1. Y-doped cubic SrTiO$_{3}$ (Pm-3m) with 6.25% of the Sr sites substituted (1.0×10²¹ cm⁻³), periodic array of neutral dopants, at the undoped r2SCAN lattice, no spin-orbit coupling: TASK on r2SCAN geometries (remark: the same calculation in HSE06 missed its lab check; forms that distort the whole host were lower) theoretical change in the band gap on doping (between the host-like band edges) 0.118 eV
2. IrO$_{2}$ (P4$_{2}$/mnm), N$_{i}$, most stable site, N takes a site of O and pushes that atom out, N next to 1 O, host O displaced off the lattice sites: r2SCAN shortest N-O distance 1.31 Å, distance of N from the nearest ideal O site (a vacated one) 0.12 Å
3. NbC (Fm$\bar{3}$m), Ti diffusion via vacancies, on Nb's site, paired with a vacancy of Nb: RPBE on r2SCAN geometries (remark: not checked against measurements; the ideal crystal is unstable in this method; activation energies built on it missed their lab check) migration barrier (in all three dimensions) 4.82 eV, top of the highest hop in which the guest moves (above the lowest guest-vacancy pair) 4.18 eV
4. dissociation of adsorbed Si$_{2}$H$_{6}$ into adsorbed SiH$_{3}$SiH$_{2}$ and H on the Ni-covered, Si-terminated NiSi$_{2}$(111) surface (15.6 Ni nm⁻²), 1.15 nm² cell: harmonic transition-state theory on r2SCAN+rVV10//rev-vdW-DF2 (remark: the same calculation in rev-vdW-DF2 missed its lab check on clean surfaces' barriers; the surface itself rearranges) log10 of the backward rate constant in s⁻¹ (300 °C, per site at unit coverages) 11.4, log10 of the reaction probability per collision from the gas (300 °C) 0.0
5. Si(100)-(2×1), with one F on each dimer atom, etch step F(g) → F (on its neighbour Si), with the surface's Si-Si parted (the first reaction of F• near the C-Si back bond of (*Si)CF3; once the site has reacted with 2 F2; C in place of the reacting Si atom), 1.18 nm² cell: HSE06-D3(BJ)//r2SCAN+rVV10 with a ωB97M-V cluster correction (remark: not checked against measurements) reaction energy (from the separated reactants to the product) -3.43 eV
6. process ZrF$_{4}$(C$_{2}$H$_{4}$)(g) + e⁻ → ZrF$_{3}$(C$_{2}$H$_{4}$)(g) + F⁺(g) + 2e⁻: CCSD(T)//ωB97X-D3(BJ) (remark: not checked against measurements) thermochemical threshold energy at 0 K 23.46 eV
7. hydrolytic cleavage of the Si–N bond of Si(NH$_{2}$)$_{2}$-NH in the cyclic silicon nitride cluster Si(NH$_{2}$)$_{2}$NH(SiH$_{2}$NH)$_{3}$ by aqueous acid (H$_{3}$O⁺), 3 further explicit waters, etchant at 1 mol/L, associative path: ωB97M-V/SMD//B3LYP-D4 (remark: this method missed its lab check; the change with temperature is unreliable; probably overstates the barrier, as another protonated group would leave first; ωB97M-V's Si-N barriers are far below those from measured etch rates) Gibbs energy barrier at 80 °C (largest rise from the reactants or any minimum reached first, even off the path) 70.3 kJ/mol, log10 of the Eyring rate per bond in s⁻¹ (80 °C, 1 mol/L of etchant) 2.5, Gibbs energy barrier at 160 °C (largest rise from the reactants or any minimum reached first, even off the path) 71.6 kJ/mol, log10 of the Eyring rate per bond in s⁻¹ (160 °C, 1 mol/L of etchant) 4.3
8. entrance-channel complex of the gas-phase InCl$_{3}$ + BBr$_{3}$ → InBrCl$_{2}$ + BBr$_{2}$Cl exchange reaction, singlet: ωB97M-V//ωB97X-D3(BJ) (remark: not checked against measurements) enthalpy at 298 K relative to the separated reactants -32.5 kJ/mol